Computed values

| Crystal | Space group | Functional | Result | expt. |
|---|---|---|---|---|
| KEuPS4 | Pnma | r2SCAN+rVV10 | elastic constant (C11) 40.6 GPa; elastic constant (C12) 12.7 GPa; elastic constant (C13) 18.9 GPa; elastic constant (C22) 59.9 GPa; elastic constant (C23) 12.6 GPa; elastic constant (C33) 29.4 GPa | - |
| La3MgO | Pmmm, no. 47 | r2SCAN+rVV10 | nearest neighbours (La–O) 2.51 Å; nearest neighbours (La–Mg) 3.61 Å | - |
| Ga2GeTe4 | I-42m, no. 121 | r2SCAN+rVV10 | interband ε2 (0.5 eV) 0.00; interband ε2 (0.75 eV) 0.04; interband ε2 (1 eV) 8.7; interband ε2 (1.25 eV) 6.8; interband ε2 (1.5 eV) 4.3; interband ε2 (2 eV) 7.1 | - |
| Cl6K3MgNa | R-3c, no. 167 | r2SCAN+rVV10 | distance to the next valence band 0.00 eV | - |
| Pd7Sr2 | R-3m, no. 166 | r2SCAN | nearest neighbours (Pd–Pd) 2.70 Å; nearest neighbours (Sr–Pd) 3.11 Å | - |
| Ce2GeN5Zr | Cmc21, no. 36 | HSE06 | calculated least direct gap 0.46 eV | - |
| AgLaSc2 | P4/mmm, no. 123 | r2SCAN | absorption of a small sphere in water (400 to 700 nm) 20 μm²/μm³; absorption of a small sphere in water (700 to 1350 nm) 5.2 μm²/μm³ | - |
| half-Heusler IrSbZr | - | r2SCAN shifted to the HSE06 gap | refractive index at long wavelengths 3.70; electronic permittivity 13.7; refractive index at 589 nm 4.28; onset of direct absorption at 1 per μm 2.47 eV; calculated onset above band gap 0.39 eV; onset of direct absorption at 10 per μm 2.91 eV | - |
| Fr3O2Tl | P21/m, no. 11 | r2SCAN+rVV10 | energy of formation -1.1 eV per atom | - |
| MgP2Pd5 | Immm, no. 71 | r2SCAN | elastic constant (C11) 149 GPa; elastic constant (C12) 106 GPa; elastic constant (C13) 110 GPa; elastic constant (C22) 146 GPa; elastic constant (C23) 123 GPa; elastic constant (C33) 184 GPa | - |
| IrPtSi4Y2 | Amm2, no. 38 | r2SCAN | states at Fermi level with spin-orbit coupling 0.33 per eV per atom; cohesive energy with spin-orbit coupling 5.82 eV/atom | - |
| B2Cu2GaRh5 | P4/mbm, no. 127 | r2SCAN | energy of formation -0.3 eV per atom | - |
| CsRbTiTe3 | C2/m | r2SCAN+rVV10 | mean electron mass 3.30 electron masses | - |
| Ba3ClN5OSi3 | Cc, no. 9 | r2SCAN | electrons per atom (filled shells, N 2p) 4.6; band centre from the valence band top (filled shells, N 2p) -2.79 eV; electrons per atom (filled shells, Cl 3p) 5.7; band centre from the valence band top (filled shells, Cl 3p) -3.93 eV | - |
| K2O4RbTc | I-42m, no. 121 | r2SCAN | hole mass (in the ab plane) 12 m_e; hole mass (along c) 7.0 m_e | - |
| B2Ir2Rh | P21/m, no. 11 | r2SCAN | absorption of a small sphere in water (400 to 700 nm) 14 μm²/μm³; absorption of a small sphere in water (700 to 1350 nm) 5.4 μm²/μm³ | - |
| CaFe2HO12P3 | P21/c, no. 14 | r2SCAN+U | distance to the next valence band of its spin 0.00 eV | - |
| BiC2Hf4Sn | P-6m2, no. 187 | r2SCAN | unscreened plasma energy of free electrons 5.44 eV; least unscreened plasma energy over polarisations 2.53 eV; lowest plasmon 18.47 eV; plasmonic quality −ε1/ε2 at 633 nm 0.09; sunlight absorbed by an opaque piece 41 %; daylight through a 10 nm film 31 % | - |
| Ag2GaAlTe4 | I-4 | HSE06 | calculated band gap 1.6 eV | - |
| C6H8Br2Cl4N4Pd | C2/c, no. 15 | r2SCAN+rVV10 | energy above hull 184 meV/atom; cohesive energy 4.14 eV/atom; density 2.43 g/cm³ | - |
| CuHfSn2 | P4/nmm, no. 129 | r2SCAN | interband ε2 (0.5 eV) 50; interband ε2 (0.75 eV) 32; interband ε2 (1 eV) 28; interband ε2 (1.25 eV) 24; interband ε2 (1.5 eV) 24; interband ε2 (2 eV) 25 | - |
| GeScZr | P4/nmm, no. 129 | r2SCAN | permittivity at 633 nm (ε1) 8.2; permittivity at 633 nm (ε2) 20 | - |
| Al8CuSc2 | P4/mmm, no. 123 | r2SCAN | states at the Fermi level per eV per atom of its element (Sc 3d) 0.59; states at the Fermi level per eV per atom of its element (Cu 3d) 0.11; states at the Fermi level per eV per atom of its element (Al 3p) 0.24 | - |
| Bi4Ti3O12 | Aea2 | r2SCAN shifted to the HSE06 gap | refractive index at 589 nm (along a) 2.45; refractive index at 589 nm (along b) 2.49; refractive index at 589 nm (along c) 2.43 | Bi4Ti3O12 (phase not stated): refractive index = 2.59 (single crystal) |